* Ga2STe2 [Imm2], (100) surface, 8.2 Å film: HSEsol+SOC (remark: doubtful: it includes the strain energy of another functional's geometry) surface energy 0.35 J/m2